Calculated properties

- Cs2PbSnBr6 (space group P4/mmm), on the lattice of Cs2PbSnI6: PBEsol calculated direct band gap 1.586 eV